Computed values

[DFT-r2SCAN] polar orthorhombic (Pca21) HfO2 with Y on 12.5% of the cation sites and compensating vacancies on 3.12% of the O sites, (001) film at 0% biaxial strain, one quasi-random Hf28Y4O62 cell, uniform polarization reversal through the tetragonal structure (remark: not checked against measurements; the tetragonal structure is distorted): barrier height for polarization switching = 42.9 meV per formula unit, energy offset of the reversed-polarization state from the starting state, without dopant migration = 37.2 meV per formula unit, spontaneous polarization Ps (half the switched charge along c) = 36.8 μC/cm²
[DFT-r2SCAN] noncentrosymmetric orthorhombic Pca2₁ polymorph of Hf₀.₅Zr₀.₅O₂, (101) film at -1% biaxial strain, one quasi-random Hf16Zr16O64 cell, uniform polarization reversal with the polar and spacer layers swapping roles (remark: not checked against measurements): barrier height for polarization switching = 42.2 meV per formula unit, spontaneous polarization Ps (half the switched charge along c) = 54.2 μC/cm²